{"compound": "NbS", "space_group": "P3̄m1, No. 164", "system": "In_Nb defect, substitution level 1/18", "method": "GGA-PBEsol", "substitution energy E_sub [eV]": 3.2}
{"compound": "Zn6Hg2S6TeSe", "space_group": "Imm2", "method": "PET-OMAD-S (machine-learned potential)", "bulk elastic modulus [GPa]": 65}
{"compound": "(100) Ag₂ZnIn surface", "space_group": "I4/mmm, No. 139", "system": "film thickness 6.2 Å", "method": "PET-OMat-S (machine-learned potential)", "surface energy per unit area [J m⁻²]": 0.6}
{"compound": "ZnSnBiSb", "space_group": "Cc, No. 9", "method": "PET-OMAD-S (machine-learned potential)", "V/N [Å³/atom]": 32}
{"compound": "KAg2VO4", "space_group": "I-42m", "system": "neutral V vacancy, 32-atom cell, from the pure elements", "method": "HSE", "remark": "doubtful: it includes the strain energy of another functional's geometry", "formation energy E_f [eV]": 15.0}
{"compound": "Ta5WRu4", "space_group": "P4/mmm", "system": "(110) surface, 9.0 Å film", "method": "r²SCAN", "vacuum work function [eV]": 4.6}
{"compound": "TiRh₂Al₃", "system": "film with its surfaces parallel to the (110) planes, ca. 8 Å thick, in the ordered crystal's own setting, outermost Al sites occupied by Ru", "method": "GGA-PBEsol", "vacuum work function [eV]": 4.8}
{"compound": "Ba₃Hf₂ZrO₉", "space_group": "P3̄m1, No. 164", "system": "neutral V_O defect (next to 1 Hf and 1 Zr), calculated in a cell of 45 atoms", "method": "GGA-PBEsol", "computed maximum bandgap in the neighbourhood of the Fermi energy [eV]": 2.972, "computed HOMO-LUMO energy gap ΔEHL [eV]": 0.345}
{"compound": "(100) CaMgIn surface", "space_group": "P4/nmm, No. 129", "system": "film thickness 17.8 Å", "method": "r2SCAN+SOC", "vacuum work function [eV]": 3.3}
{"compound": "(100) Fe₂Co₅Si surface", "space_group": "Pbam, No. 55", "system": "film thickness 12.0 Å", "method": "r2SCAN+rVV10", "remark": "doubtful: it includes the strain energy of another functional's geometry", "surface energy per unit area [J m⁻²]": 2.8}
{"compound": "Sc₄NiCu₃", "space_group": "P4/mmm, No. 123", "method": "GGA-PBEsol", "D(E) averaged from about 0.2 eV below to about 0.2 eV above EF [states/eV per atom]": 0.722, "G_VRH [GPa]": 44.78, "Young's modulus (Voigt–Reuss–Hill average) [GPa]": 117.4, "C11 [GPa]": 153.9, "C12 [GPa]": 79.31, "C13 [GPa]": 78.95}
{"compound": "MoRhCo2", "space_group": "P3m1", "method": "r²SCAN", "D(E) averaged from about 0.2 eV below to about 0.2 eV above EF [states/eV per atom]": 0.813, "average Fermi velocity [10⁵ m/s]": 3.576, "spin polarization near the Fermi level [%]": -40.97, "maximum local spin moment [Bohr magnetons]": 2.049}
{"compound": "PtPd2Te6", "space_group": "R-3", "system": "(10-10) surface, 8.1 Å film", "method": "r²SCAN", "surface energy per unit area [J m⁻²]": 0.7}
{"compound": "tetragonal Mo₅Si₃", "space_group": "I4/mcm, No. 140", "method": "r2SCAN+rVV10", "D(E) averaged from about 0.4 eV below to about 0.4 eV above EF [states/eV per atom]": 0.602}
{"compound": "VMo₄Si₁₀", "space_group": "I4/mmm, No. 139", "method": "SevenNet-0 (machine-learned potential)", "G_VRH [GPa]": 57.87, "Young's modulus (Voigt–Reuss–Hill average) [GPa]": 158.0, "C11 [GPa]": 263.5, "C12 [GPa]": 144.8, "C13 [GPa]": 143.9, "C33 [GPa]": 398.0}
{"compound": "ordered ZrRhIn₀.₂₅Ga₀.₇₅", "space_group": "Imm2, No. 44", "method": "PET-MAD-S 1.6 (machine-learned potential)", "vt (polycrystal) [km/s]": 2.224, "elastic-constant Debye temperature TD [K]": 287.7}
{"compound": "(001) Cs₂PaF₇ surface", "space_group": "C2/c, No. 15", "system": "film thickness 7.0 Å", "method": "HISS", "computed minimum direct band gap [eV]": 7.647}
{"compound": "ordered MoS₀.₅Te₁.₅", "space_group": "P6̄m2, No. 187", "method": "r2SCAN+rVV10", "length of lattice vector a [Å]": 3.441, "cell length c [Å]": 27.51}
{"compound": "Pb₃S₂Se", "space_group": "Cm, No. 8", "system": "neutral V_Pb defect (site 4 of 6), calculated in a cell of 36 atoms", "method": "GGA-PBEsol", "computed HOMO-LUMO energy gap ΔEHL [eV]": 0.000}
{"compound": "(112̄0) SrMg₂Pt surface", "space_group": "R3m, No. 160", "system": "film thickness 6.9 Å", "method": "optB88-vdW", "vacuum work function [eV]": 3.0}
{"compound": "LiPdH", "space_group": "P4/mmm", "system": "(110) surface, 21.4 Å film", "method": "GGA-PBEsol", "surface energy per unit area [J m⁻²]": 1.1}
{"compound": "MoSi2-type Ti₂Pd", "system": "W_Pd defect, 20% W substitution", "method": "r2SCAN+SOC", "D(E) averaged from about 0.4 eV below to about 0.4 eV above EF [states/eV per atom]": 0.876}
{"compound": "Pt12CoNi2", "space_group": "I4/m", "method": "EAM (force field)", "C44 [GPa]": 97.66, "maximum zone-centre phonon frequency ω_max of the modelled cell [cm^-1]": 202.0, "mixing energy relative to Pt₄Ni and Pt₄Co in the I4/m structure [meV atom⁻¹]": -0.015, "Hill-averaged Poisson ratio": 0.378, "isotropic aggregate VP [km/s]": 4.384, "vt (polycrystal) [km/s]": 1.944}
{"compound": "Li2BaCd2SiGe", "space_group": "C2/m", "method": "PET-OMat-S (machine-learned potential)", "G_VRH [GPa]": 25.05, "Young's modulus (Voigt–Reuss–Hill average) [GPa]": 61.72, "maximum zone-centre phonon frequency ω_max of the modelled cell [cm^-1]": 321.7, "mixing energy relative to Li₂BaCd₂Ge₂ and Li₂BaCd₂Si₂ in the R3̄m structure [meV atom⁻¹]": 1.160, "Hill-averaged Poisson ratio": 0.232, "isotropic aggregate VP [km/s]": 3.817}
{"compound": "pyrite-type PtN₂", "system": "Ta_Pt defect, substitution level 1/8", "method": "PBEsol+SOC", "remark": "doubtful: the moment doesn't fit the electron count, so bands are partly filled on this k-mesh", "total magnetization of the cell [Bohr magnetons]": 0.891, "maximum local spin moment [Bohr magnetons]": 0.487, "maximum absolute local orbital moment [Bohr magnetons]": 0.114}
{"compound": "Ac₂O₃", "space_group": "P3̄m1, No. 164", "expt.": "a = 4.07, c = 6.29 Å (hexagonal La2O3 type, X-ray diffraction)", "method": "r²SCAN", "length of lattice vector a [Å]": 4.095, "cell length c [Å]": 6.314}
{"compound": "La3IrO7", "space_group": "Cmcm", "system": "Pt substituting for Ir, 1 in 4", "method": "r²SCAN", "substitution energy E_sub [eV]": 0.6}
{"compound": "Ag2SbS3", "space_group": "Imm2", "system": "(010) surface, 11.8 Å film", "method": "DFT-LDA", "remark": "doubtful: it includes the strain energy of another functional's geometry", "surface energy per unit area [J m⁻²]": 0.3}
{"compound": "(100) Cs₂PdH₄ surface", "space_group": "P4₂/mnm, No. 136", "system": "film thickness 12.2 Å", "method": "WC", "surface energy per unit area [J m⁻²]": 0.2}
{"compound": "Ta3Mo", "space_group": "P21/m", "system": "(010) surface, 4.6 Å film", "method": "r2SCAN+D3(BJ)+SOC", "D(E) averaged from about 0.2 eV below to about 0.2 eV above EF [states/eV per atom]": 1.184}
{"compound": "Zn₆S₃Se₂Te", "space_group": "P3m1, No. 156", "system": "neutral V_Zn defect (site 6 of 6), 36-atom simulation cell, with respect to the elemental phases", "method": "MACE-MPA-0 (machine-learned potential)", "formation energy E_f [eV]": 3.0}
{"compound": "SrMg₃La₂", "space_group": "P4/mmm, No. 123", "method": "v2-sregTM", "D(E) averaged from about 0.2 eV below to about 0.2 eV above EF [states/eV per atom]": 0.929}